With DFT (r2SCAN), we obtain for Hf3Ga2Sb (Pbcm) a stiffness matrix element C44 of 80.5 GPa, a stiffness matrix element C55 of 53.8 GPa and a stiffness matrix element C66 of 76.8 GPa.

With DFT (r2SCAN), we obtain for Ti₂CuSi₄ (Cmcm) a stiffness matrix element C11 of 273 GPa, a stiffness matrix element C12 of 73.6 GPa, a stiffness matrix element C13 of 107 GPa, a stiffness matrix element C22 of 212 GPa, a stiffness matrix element C23 of 71.8 GPa and a stiffness matrix element C33 of 285 GPa.

Calculations on NbW₃S₈ (Pmm2) with r2SCAN+rVV10 yield a stiffness matrix element C44 of 13.3 GPa, a stiffness matrix element C55 of 88.5 GPa and a stiffness matrix element C66 of 13.4 GPa.

Calculations on CaZr4O9 (C2/m) with DFT (r2SCAN) yield a stiffness matrix element C44 of 59.5 GPa, a stiffness matrix element C55 of 87.9 GPa, a stiffness matrix element C66 of 72.6 GPa, a stiffness matrix element C15 of -29.4 GPa, a stiffness matrix element C25 of -27.4 GPa and a stiffness matrix element C35 of 3.2 GPa.